{"formula": "low-density non-crystalline InGaZnO4 (mass density 5.24 g/cm³)", "case": "Zn atom (neighbours O at 1.90 and 2.03 Å; H at 1.57 and 1.91 Å; nearest metal Ga at 3.01 Å; 1.57 Å from the defect) at an O vacancy holding two H (charge 0; as two H on metals; the missing O was bonded to 1 In, 1 Ga and 1 Zn; nearest metals Ga at 1.7 Å, Zn at 1.8 Å, In at 2.7 Å, Zn at 2.8 Å and In at 3.5 Å)", "xc": "LAK on r²SCAN geometries", "remark": "such values missed their lab check; a learned potential made the glass; the sign means little, as η is near 1", "C_Q(⁶⁷Zn) [MHz]": 32.2, "electric-field-gradient (EFG) asymmetry η": 0.99}